Simulation summary

[DFT-r2SCAN] tetragonal MnNb₈(100) surface [I4/mmm, tetragonal], 4.8 Å thick: mean distance to the nearest neighbour = 2.647 Å, distance between the film's outermost nuclei = 2.817 Å, shortest distance between two atoms = 2.582 Å
[DFT-r2SCAN] Hf2CoCuGe2 [P3m1], (11-20) surface, 6.1 Å film: density of states within about 0.2 eV of the Fermi level = 0.305 states/eV per atom, spin polarisation near the Fermi level = 6.53 %, largest spin moment on one atom = 1.673 μB
[optB86b-vdW] anticotunnite Mg₂Si, Cu dopant on a Mg site (CuMg) (12-fold site), substituted fraction x = 1/16 (remark: doubtful: it includes the strain energy of another functional's geometry): substitution energy = 0.29 eV
[DFT-r2SCAN] cubic SnSc₃(111) surface [Pm3̄m, cubic], 10.3 Å thick (remark: doubtful: it includes the strain energy of another functional's geometry): surface energy = 1.09 J/m²
[r²SCAN-L] hexagonal InZr₆Hf [P6̄m2, hexagonal]: density of states within about 0.4 eV of the Fermi level = 0.988 states/eV per atom
[r²SCAN+D3(BJ)] monoclinic SnGa₆ZnN₈ [Pm, monoclinic], neutral interstitial Ga (Gaᵢ), 32-atom supercell, referenced to the pure elements: defect formation energy = 6.37 eV
[DFT-r2SCAN] monoclinic Ni₃Ti₃HfSi₅ [Pm, monoclinic]: density of states within about 0.4 eV of the Fermi level = 0.626 states/eV per atom
[r²SCAN+D3(BJ)] GaAl3P2Sb2 [Cm], (010) surface, 8.2 Å film (remark: doubtful: it includes the strain energy of another functional's geometry): surface energy = 0.82 J/m²
[DFT-HSE06] monoclinic AlNiPt₂Co₂(010) surface [C2/m, monoclinic], 3.7 Å thick (remark: doubtful: the cells may be in different spin or electronic states, so their differences needn't come from the stated change): density of states within about 0.2 eV of the Fermi level = 0.254 states/eV per atom, spin polarisation near the Fermi level = 13.11 %, largest spin moment on one atom = 2.321 μB
[DFT-PBEsol] tetragonal AuPd₄Nb₅(101) surface [P4/mmm, tetragonal], 11.1 Å thick: calculated band gap = 0.00 eV
[DFT-PBEsol] tetragonal Ti₂Sm₂O₅S₂(101) surface [I4/mmm, tetragonal], 11.2 Å thick: density of states within about 0.2 eV of the Fermi level = 1.386 states/eV per atom, spin polarisation near the Fermi level = 99.72 %, largest spin moment on one atom = 5.103 μB
[DFT-PBEsol] Fe2CoSi [I4/mmm]: density = 7.868 g/cm³, mean distance to the nearest neighbour = 2.388 Å, mean distance from Fe to its 8 nearest neighbours = 2.388 Å, mean distance from Co to its 8 nearest neighbours = 2.388 Å